Relaxed structures from a DFT study of CH3CHOH adsorbed on Ir(111) precovered with 3.1 acac per nm²

They can include metastable forms and reference structures, such as a clean host or a free molecule. Learned potentials proposed many of the starting structures, and made any amorphous part.

A slab (C25H35Ir150O10), relaxed in rev-vdW-DF2 with the first 100 atoms held:
220
Lattice="13.643 0 0 -6.8215 11.8152 0 0 0 30" pbc="T T F"
Ir 1.364 0.788 6
Ir 4.093 0.788 6
Ir 6.821 0.788 6
Ir 9.55 0.788 6
Ir 12.279 0.788 6
Ir 0 3.151 6
Ir 2.729 3.151 6
Ir 5.457 3.151 6
Ir 8.186 3.151 6
Ir 10.914 3.151 6
Ir -1.364 5.514 6
Ir 1.364 5.514 6
Ir 4.093 5.514 6
Ir 6.822 5.514 6
Ir 9.55 5.514 6
Ir -2.729 7.877 6
Ir 0 7.877 6
Ir 2.729 7.877 6
Ir 5.457 7.877 6
Ir 8.186 7.877 6
Ir -4.093 10.24 6
Ir -1.364 10.24 6
Ir 1.364 10.24 6
Ir 4.093 10.24 6
Ir 6.822 10.24 6
Ir 0 0 8.228
Ir 2.729 0 8.228
Ir 5.457 0 8.228
Ir 8.186 0 8.228
Ir 10.914 0 8.228
Ir -1.364 2.363 8.228
Ir 1.364 2.363 8.228
Ir 4.093 2.363 8.228
Ir 6.822 2.363 8.228
Ir 9.55 2.363 8.228
Ir -2.729 4.726 8.228
Ir 0 4.726 8.228
Ir 2.729 4.726 8.228
Ir 5.457 4.726 8.228
Ir 8.186 4.726 8.228
Ir -4.093 7.089 8.228
Ir -1.364 7.089 8.228
Ir 1.364 7.089 8.228
Ir 4.093 7.089 8.228
Ir 6.821 7.089 8.228
Ir -5.457 9.452 8.228
Ir -2.729 9.452 8.228
Ir 0 9.452 8.228
Ir 2.729 9.452 8.228
Ir 5.457 9.452 8.228
Ir 0 1.575 10.456
Ir 2.729 1.575 10.456
Ir 5.457 1.575 10.456
Ir 8.186 1.575 10.456
Ir 10.914 1.575 10.456
Ir -1.364 3.938 10.456
Ir 1.364 3.938 10.456
Ir 4.093 3.938 10.456
Ir 6.822 3.938 10.456
Ir 9.55 3.938 10.456
Ir -2.729 6.301 10.456
Ir 0 6.301 10.456
Ir 2.729 6.301 10.456
Ir 5.457 6.301 10.456
Ir 8.186 6.301 10.456
Ir -4.093 8.665 10.456
Ir -1.364 8.665 10.456
Ir 1.364 8.665 10.456
Ir 4.093 8.665 10.456
Ir 6.821 8.665 10.456
Ir -5.457 11.027 10.456
Ir -2.729 11.027 10.456
Ir 0 11.027 10.456
Ir 2.729 11.027 10.456
Ir 5.457 11.027 10.456
Ir 1.364 0.788 12.684
Ir 4.093 0.788 12.684
Ir 6.821 0.788 12.684
Ir 9.55 0.788 12.684
Ir 12.279 0.788 12.684
Ir 0 3.151 12.684
Ir 2.729 3.151 12.684
Ir 5.457 3.151 12.684
Ir 8.186 3.151 12.684
Ir 10.914 3.151 12.684
Ir -1.364 5.514 12.684
Ir 1.364 5.514 12.684
Ir 4.093 5.514 12.684
Ir 6.822 5.514 12.684
Ir 9.55 5.514 12.684
Ir -2.729 7.877 12.684
Ir 0 7.877 12.684
Ir 2.729 7.877 12.684
Ir 5.457 7.877 12.684
Ir 8.186 7.877 12.684
Ir -4.093 10.24 12.684
Ir -1.364 10.24 12.684
Ir 1.364 10.24 12.684
Ir 4.093 10.24 12.684
Ir 6.822 10.24 12.684
Ir 2.708 0.005 14.878
Ir 5.462 0.009 14.865
Ir 8.193 0.009 14.896
Ir 10.894 0.008 14.94
Ir 13.633 0.004 14.902
Ir 1.346 2.385 14.934
Ir 4.095 2.386 14.902
Ir 6.853 2.367 14.946
Ir 9.549 2.354 14.911
Ir 12.28 2.354 14.913
Ir -2.731 4.742 14.887
Ir -0.003 4.726 14.893
Ir 2.724 4.733 14.94
Ir 5.464 4.728 14.94
Ir 8.176 4.74 14.905
Ir -4.086 7.101 14.893
Ir -1.374 7.103 14.91
Ir 1.355 7.086 14.895
Ir 4.095 7.086 14.901
Ir -2.724 9.447 14.89
Ir -0.001 9.434 14.913
Ir -5.464 9.462 14.942
Ir 2.714 9.462 14.927
Ir 5.46 9.45 14.9
Ir 6.826 7.107 14.96
Ir 2.763 1.576 17.047
Ir 9.565 3.943 17.031
Ir 4.096 8.664 17.037
Ir -0.028 11.009 17.031
Ir -2.705 11.071 17.028
Ir 5.452 1.542 17.065
Ir 10.941 1.599 17.116
Ir -1.378 3.936 17.051
Ir 1.329 3.929 17.15
Ir 4.092 3.904 17.111
Ir 6.829 3.931 17.144
Ir -0.033 6.288 17.098
Ir 2.766 6.325 17.053
Ir 8.209 6.286 17.069
Ir -4.064 8.689 17.097
Ir -1.348 8.68 17.116
Ir 6.813 8.685 17.144
Ir 2.728 11.002 17.138
Ir 5.449 11.023 17.094
Ir -5.388 11.056 17.077
Ir 0.02 1.53 17.234
Ir -2.736 6.291 17.191
Ir 5.454 6.303 17.186
Ir 1.367 8.61 17.217
Ir 8.168 1.553 17.327
O 8.749 6.154 19.01
O 2.726 6.824 19.024
C 0.347 6.543 19.14
C -3.64 6.729 19.115
C 1.541 7.533 19.148
C 5.793 11.256 19.148
O -5.474 11.467 19.057
C 0.195 0.403 19.164
O 10.97 1.895 19.235
O 3.921 4.089 19.198
C -3.852 8.254 19.175
O 2.473 11.351 19.174
C 8.301 0.432 19.264
O 6.944 4.234 19.28
O 1.159 4.256 19.26
C 5.358 6.035 19.311
O -1.567 8.951 19.256
O 6.617 8.966 19.272
C 8.593 1.874 19.392
H -0.491 7.043 19.637
H -0.145 10.829 19.574
H 4.933 11.733 19.635
H -4.8 8.483 19.683
C -2.765 9.063 19.68
C 4.276 5.115 19.821
C 0.638 5.256 19.811
C 6.529 5.274 19.843
H 5.279 7 19.83
C 6.057 9.961 19.805
C 9.924 2.167 19.874
H 7.808 2.435 19.9
H 6.266 0.712 19.971
C 0.242 11.772 19.995
H -2.71 5.069 20.132
H 1.193 1.978 20.228
H 2.337 9.264 20.172
C 0.292 1.361 20.337
C -2.932 6.129 20.318
C 1.591 8.475 20.335
H -0.589 2.012 20.387
H -3.789 10.777 20.394
H -2.004 6.664 20.543
H 0.613 8.949 20.492
C -3.038 10.057 20.768
H 0.533 11.572 21.046
H 7.392 6.734 21.116
H -2.125 10.588 21.062
C 3.802 5.232 21.243
C 7.106 5.673 21.17
H 10.053 6.212 21.203
H 1.858 7.906 21.248
H 4.492 9.812 21.228
C 5.597 9.794 21.226
H 0.372 0.784 21.281
C 10.075 2.628 21.296
H 2.805 4.794 21.33
C 0.293 5.102 21.27
H -0.802 5.047 21.366
H 7.988 5.069 21.404
H 11.111 2.922 21.506
H 9.393 3.464 21.505
H 3.798 6.276 21.581
H -3.484 9.552 21.641
H 0.725 4.182 21.682
H 5.948 8.845 21.653
H 0.618 5.982 21.847
H 5.932 10.642 21.843
H 4.469 4.647 21.899
H 9.793 1.8 21.969
H 6.359 5.57 21.971
